First-principles data

## RuIr2ZnGa2Ge2 (Pnna), (110)-oriented surface
r²SCAN results
E_surf: 1.8 J m-2

## CuTaO3 (C2/m), (010)-oriented surface
r²SCAN+U results
E_surf: 1.0 J m-2

## Ta8MoGa2Sn (Cccm), (110)-oriented surface
PBEsol results
E_surf: 2.4 J m-2

## Ba3HfTa2S9 (P63/mmc), (10-11)-oriented surface
r²SCAN results
E_surf: 0.6 J m-2

## SrCaTi2Pd4Sb4 (I-4), (101)-oriented surface
r²SCAN results
remark: may be polar
E_surf: 1.0 J m-2

## Sr6PbFe4O10Br4Cl2 (P-4m2), (001) surface
r²SCAN results
E_surf: 0.0 J m-2

## Cs2RbKHf2Mo2N8 (P21), (111)-oriented surface
r²SCAN results
remark: may be polar
E_surf: 1.1 J m-2

## Co3PtSi4 (R3), (11-23)-oriented surface, no spin
r²SCAN results
E_surf: 1.5 J m-2

## Ag2BiNi2V3O12 (I41/acd), (001) surface
r²SCAN+U results
remark: may be polar
E_surf: 1.0 J m-2

## ZnSb2 (P43212), (203) surface
r²SCAN+rVV10 results
E_surf: 0.6 J m-2

## Cs6Ta5ReOCl2F32 (P1), (210)-oriented surface
r²SCAN+rVV10 results
E_surf: 0.2 J m-2

## Mg4SnAs2Se3 (I-4m2), (118)-oriented surface
r²SCAN results
E_surf: 0.6 J m-2